Formula, Symmetry, Theory, Bulk modulus [GPa]
AuPt9Zr2, P4/mmm, r²SCAN, 233
Mn2C, Pbcn, r²SCAN, 155
kagome FeSn, P6/mmm, r²SCAN, 95
PtCrO4, I41md, r²SCAN, 253
BiTe2Br4, P-1, r2SCAN+rVV10, 17
Cu2BaSiSe3S, P1, r2SCAN+rVV10, 40
VPrO4, I41/amd, r²SCAN, 124
ZnNi5P, P4/mmm, r²SCAN, 200
ZnNi7As2, I4/mmm, r²SCAN, 178
Nb2HfSb, Cmcm, r²SCAN, 153
Pd3Pt2Al, Cmmm, r²SCAN, 212
Ga2InAu4Ca, R-3m, r²SCAN, 73